amorphous Al2O3 with 7.2 OH per nm², reaction [C5H7O2]* + Mo(NMe2)4 → NMe2* + [C5H7O2]Mo(NMe2)3* (Mo(NMe2)4 = tetrakis(dimethylamido)molybdenum) at a full inhibitor layer of acetylacetone (enol) (bound by Hacac + OH* → C5H7O2* + H2O; 3.6 per nm²), 1.11 nm² cell, gas at 10 Pa by transition-state theory on r2SCAN+rVV10 (remark: not checked against measurements; from a constrained structure, not a true saddle; one patch of a glass that a learned potential made; the slab has a lower form; the top may be a constrained point on the way into the layer; with estimated vibrations) -> base-10 logarithm of the unimolecular rate constant from the adsorbed state in s⁻¹ at 250 °C -15.5
bare Cu(111), reaction Si2Cl6 → Si2Cl5* + Cl* at a full inhibitor layer of aniline (bound by aniline → C6H6N* + ½ H2; 5.4 per nm²), less one molecule per cell,, 1.48 nm² cell, gas at 10 Pa by transition-state theory on optB88-vdW//r2SCAN+rVV10 (remark: not checked against measurements; an unconfirmed saddle; the inhibitors move aside, over an unknown barrier; with estimated vibrations) -> base-10 logarithm of the unimolecular rate constant from the adsorbed state in s⁻¹ at 400 °C -4.4
amorphous SiO$_{2}$ with 4.1 OH/nm², reaction O-[C3H9Si]* + GaMe3 → O-GaMe2* + [C3H9Si]Me (GaMe3 = trimethylgallium) at a full inhibitor layer of (dimethylamino)trimethylsilane (bound by SiMe3(NMe2) + H* → SiC3H9* + C2H7N; 2.8 per nm²), cell footprint 1.45 nm², gas pressure set to 10 Pa by transition-state theory on rev-vdW-DF2//r2SCAN+rVV10 (remark: not checked against measurements; one patch of a glass that a learned potential made; the slab has a lower form; with estimated vibrations) -> base-10 logarithm of the unimolecular rate constant from the adsorbed state in s⁻¹ at 250 °C -11.8
bare Ru(0001) slab, reaction [C5H14NSi]* + Hf(OtBu)4 → OtBu* + [C5H14NSi]Hf(OtBu)3* (Hf(OtBu)4 = tetrakis(tert-butoxo)hafnium) at a full inhibitor layer of (dimethylamino)trimethylsilane (bound by SiMe3(NMe2) → SiC5H14N* + ½ H2; 1.9 per nm²), cell footprint 1.57 nm², gas pressure set to 10 Pa by transition-state theory on optB88-vdW//r2SCAN+rVV10 (remark: not checked against measurements; a structure isn't fully relaxed; from a constrained structure, not a true saddle; with estimated vibrations) -> base-10 logarithm of the unimolecular rate constant from the adsorbed state in s⁻¹ at 250 °C -13.1
Ru(dmpd)2-dosed a-TiO$_{2}$, 4.1 OH/nm², i.e. O-H* + Ru(dmpd)2 → O-Ru(dmpd)* + Hdmpd, reaction Ru(dmpd)* + H2 → RuH* + Hdmpd, cell footprint 1.46 nm², gas pressure set to 10 Pa by transition-state theory on HSE06-D3(BJ)//r2SCAN+rVV10 (remark: not checked against measurements; one patch of a glass that a learned potential made; the precursor's own reaction is doubtful; with estimated vibrations) -> base-10 logarithm of the unimolecular rate constant from the adsorbed state in s⁻¹ at 250 °C 9.6
amorphous HfO2 with 6.7 OH per nm², reaction HfCl4 → HfCl3* + Cl* at a full inhibitor layer of CF3C2H4SH (bound by CF3C2H4SH + OH* → C3H4SF3* + H2O; 3.3 per nm²), 1.19 nm² cell, gas at 10 Pa by transition-state theory on HSE06-D3(BJ)//r2SCAN+rVV10 (remark: not checked against measurements; from a constrained structure, not a true saddle; one patch of a glass that a learned potential made; the top may be a constrained point on the way into the layer; with estimated vibrations) -> base-10 logarithm of the unimolecular rate constant from the adsorbed state in s⁻¹ at 250 °C 6.3
bare W(110) slab, reaction Hf(NMe2)4 → Hf(NMe2)3* + NMe2* (Hf(NMe2)4 = tetrakis(dimethylamido)hafnium) at a full inhibitor layer of CF3C2H4SH (bound by CF3C2H4SH → C3H4SF3* + ½ H2; 6.1 per nm²), less one molecule per cell,, cell footprint 1.48 nm², gas pressure set to 10 Pa by transition-state theory on optB88-vdW//r2SCAN+rVV10 (remark: not checked against measurements; a surface atom is drawn up, over an unknown barrier; from a constrained structure, not a true saddle; the reference layer relaxed to a lower form; with estimated vibrations) -> base-10 logarithm of the unimolecular rate constant from the adsorbed state in s⁻¹ at 250 °C -38.6
Si(100)-(2×1), with one H on each dimer atom, carrying the product of Si-H* + Ru(cymene)(chd) → Si-Ru(cymene)(chd·H)*, reaction Ru(cymene)(chd·H)* + H2 → Ru(chd·H)(H2)* + cymene (with further changes of bonds), cell footprint 1.18 nm², gas pressure set to 10 Pa by transition-state theory on rev-vdW-DF2//r2SCAN+rVV10 (remark: not checked against measurements; a lower path may exist; the precursor's own reaction is doubtful; with estimated vibrations) -> base-10 logarithm of the unimolecular rate constant from the adsorbed state in s⁻¹ at 250 °C -0.2
clean TiN(100), reaction [C2H6N]* + Ru(cymene)(chd) → [C2H6N]Ru(cymene)* + chd (Ru(cymene)(chd) = (1,3-cyclohexadiene)(p-cymene)ruthenium) at a full inhibitor layer of bis(dimethylamino)dimethylsilane (bound by SiMe2(NMe2)2 → SiC4H12N* + C2H6N*; 1.1 per nm²), cell footprint 1.78 nm², gas pressure set to 10 Pa by transition-state theory on optB88-vdW//r2SCAN+rVV10 (remark: not checked against measurements; from a constrained structure, not a true saddle; with estimated vibrations) -> base-10 logarithm of the unimolecular rate constant from the adsorbed state in s⁻¹ at 250 °C -13.9
bare Mo(110) slab, reaction [C12H28NSi]* + MoCl5 → Cl* + [C12H28NSi]MoCl4* at a full inhibitor layer of (dimethylamino)dimethyl(octyl)silane (bound by SiMe2(nOct)(NMe2) → SiC12H28N* + ½ H2; 2.6 per nm²), cell footprint 1.54 nm², gas pressure set to 10 Pa by transition-state theory on rev-vdW-DF2//r2SCAN+rVV10 (remark: not checked against measurements; each molecule is taken to wait as the bound ion; from a constrained structure, not a true saddle; the adsorbed precursor is ionized, so this holds only at about one per cell; the top may be a constrained point on the way into the layer; with estimated vibrations) -> base-10 logarithm of the unimolecular rate constant from the adsorbed state in s⁻¹ at 400 °C -1.4
bare Pt(111) slab, reaction Ru(EtCp)(NC4H4) → C11H12NRu* + H* (by C-H scission; Ru(EtCp)(NC4H4) = (ethylcyclopentadienyl)(pyrrolyl)ruthenium), cell footprint 1.07 nm², gas pressure set to 10 Pa by transition-state theory on rev-vdW-DF2//r2SCAN+rVV10 (remark: this method missed its lab check on sticking probabilities; a lower, reacted state exists; its electronic state is in doubt) -> base-10 logarithm of the unimolecular rate constant from the adsorbed state in s⁻¹ at 250 °C 12.3, log10 of the reverse rate constant in s⁻¹ at 250 °C 6.1, log10 of the reaction probability per surface collision at 250 °C 0.0
bare Co(0001) slab, reaction Ru(tmm)(CO)3 → Ru(tmm)(CO)2* + CO* (Ru(tmm)(CO)3 = tricarbonyl(trimethylenemethane)ruthenium) at a full inhibitor layer of butylphosphonic acid (bound by BuPO3H2 → PC4H10O3* + ½ H2; 5.4 per nm²), less one molecule per cell,, cell footprint 1.47 nm², gas pressure set to 10 Pa by transition-state theory on optB88-vdW//r2SCAN+rVV10 (remark: not checked against measurements; from a constrained structure, not a true saddle; the inhibitors move aside, over an unknown barrier; the top may be a constrained point on the way into the layer; with estimated vibrations) -> base-10 logarithm of the unimolecular rate constant from the adsorbed state in s⁻¹ at 250 °C -34.6